First-principles data

F diffusion along the Σ3(112)[1-10] symmetric tilt GB in bcc W by GGA-PBEsol (remark: the same calculation in r2SCAN missed its lab check) => segregation energy from the energetically most favorable site in bulk tungsten (negative if exothermic) -1.01 eV